First-principles data

| Formula | Symmetry | Case | Theory | Result |
|---|---|---|---|---|
| Li2InAlSeS3 | P1 | +1.6% biaxial strain in the (001) plane | HSE06 | first-shell Li bond distance (max.) 2.586 Å; strain perpendicular to the (001) plane -1.961 % |
| Li2SiS3 | Cmc21 | - | r2SCAN | first-shell Li bond distance (max.) 2.519 Å |
| ordered LiAl0.5Ga0.5I4 | C2 | uniaxial strain ε = +0.75% along [001] | r2SCAN | first-shell Li bond distance (max.) 2.794 Å; average Poisson strain -0.172 % |
| Li3BrICl | Cc | -1.5% biaxial strain in the (100) plane | r2SCAN | first-shell Li bond distance (max.) 2.768 Å; strain perpendicular to the (100) plane 1.100 % |
| NaLiH4O2BrI | Pm | at 4 GPa | r2SCAN | first-shell Li bond distance (max.) 1.953 Å; dilatation ΔV/V -13.74 % |
| Li2H4O2BrI | Pmm2 | uniaxial strain ε = +1% along [001] | r2SCAN | first-shell Li bond distance (max.) 2.053 Å; average Poisson strain -0.308 % |
| Li3Cl2At | Imm2 | - | r2SCAN | first-shell Li bond distance (max.) 2.419 Å |
| Li2Ga2Se3Te | C2 | +2% biaxial strain in the (010) plane | r2SCAN | first-shell Li bond distance (max.) 2.763 Å; strain perpendicular to the (010) plane -2.141 % |
| anticotunnite Li2O | - | (001) biaxial strain, ε = +1.2% | r2SCAN | first-shell Li bond distance (max.) 2.104 Å; strain perpendicular to the (001) plane -0.596 % |
| Li2Mg2TlGaO6 | C2 | (001) biaxial strain, ε = +1.5% | r2SCAN | first-shell Li bond distance (max.) 2.375 Å; strain perpendicular to the (001) plane -0.673 % |
| CaAuLi | Imm2 | at 6 GPa | r2SCAN | first-shell Li bond distance (max.) 3.229 Å; dilatation ΔV/V -10.62 % |